Computed values

Compound  Symmetry  Case  Method  Remark  Result
ScZrIrAg(110) surface  F-43m  9.3 Å film  DFT (r2SCAN)  -  surface formation energy 1.36 J m-2
AlIn8As9  R3m  far pair  hybrid DFT (HSE06)  -  calculated largest energy gap near the Fermi level 0.656 eV; calculated occupied-unoccupied gap 0.656 eV; pair interaction energy E_int (negative values indicate attraction) -0.053 eV
Be12Pd  I4/mmm  neutral Pd vacancy, 52-atom cell, Be-rich  DFT (r2SCAN)  -  formation enthalpy 2.99 eV
BaCdOS  P63mc  -  HLE16  doubtful  directionally averaged hole effective mass (harmonic mean) 1.694 m_e
PtAu2Sn3  R-3c  In-for-Sn substitution, 1 in 12  DFT (r2SCAN)  -  mean density of states in a window of roughly ±0.4 eV centred on EF 0.362 states/eV per atom
Hf3ZrTi2Ag6  Cmm2  -  DFT (r2SCAN)  -  ΔHf -0.08 eV per atom
Ti2Mo6Al(110) surface  C2/m  8.3 Å film  r²SCAN+rVV10  doubtful: it includes the strain energy of another functional's geometry  surface formation energy 3.13 J m-2
Mn2Co3Ge(10-10) surface  P-3m1  3.5 Å film  hybrid DFT (HSE06)  -  calculated band gap 0.00 eV
ordered Mg0.6Zn0.4S0.2Se0.8  C2  -  PBEsol+D3(BJ)  -  calculated band gap 2.12 eV
Co4Pt5Zn  P4/mmm  -  MACE-MPA-0 (machine-learned potential)  -  shear modulus (VRH average) 97.89 GPa; Young's modulus (Voigt–Reuss–Hill average) 256.9 GPa; elastic stiffness c11 400.8 GPa; elastic stiffness c12 109.2 GPa; elastic stiffness c13 185.7 GPa; elastic stiffness c33 295.2 GPa
Hf2RuGe2(100) surface  P4/mbm  9.6 Å film  DFT (r2SCAN)  -  mean NN distance 2.602 angstrom; slab thickness between the outermost nuclei 8.806 angstrom; separation of the closest pair of atoms 2.461 angstrom
Ag2SbF8  C2/m  -  PBEsol+D3(BJ)  -  calculated band gap 0.00 eV
KNbO3  Pm  -  PBEsol0  -  calculated largest energy gap near the Fermi level 3.663 eV; calculated occupied-unoccupied gap 3.663 eV
SnTe2  P-3m1  -  rev-vdW-DF2  -  ΔHf -0.13 eV per atom
Ti2PdIn  P4/mmm  Ag-for-Pd substitution, 1 in 8  DFT (PBEsol)  -  mean density of states in a window of roughly ±0.4 eV centred on EF 1.159 states/eV per atom
ordered Sr0.8Ca0.2O  I4/m  Na-for-Ca substitution, 1 in 4  SevenNet-0 (machine-learned potential)  -  energy of substitution 3.35 eV